Formula; Case; Method; Remark; Activation barrier from the adsorbed state [eV]; ΔE‡ measured from the infinitely separated reactants [eV]; Activation energy of the reverse reaction starting from the adsorbed products [eV]; Overall energy barrier including desorption (largest rise from any state to a later one) [eV]
α-cristobalite SiO₂(101) terminated by 4.9 non-geminal single silanol groups per nm²; "reaction O-Fe(iPr-amd)* + H2O + H2O → O-Fe(OH)* + HiPr-amd + H2O (co-reactant's ligand exchange; following O-H* + Fe(iPr-amd)2 → O-Fe(iPr-amd)* + HiPr-amd; the grafted Fe is bonded to one O and one OH of the surface; iPr-amd = N,N'-diisopropylacetamidinato), 1.63 nm² cell"; ωB97M-V//r2SCAN+rVV10; r2SCAN+rVV10 missed its lab check on barriers; 0.42; -0.92; 0.46; 2.19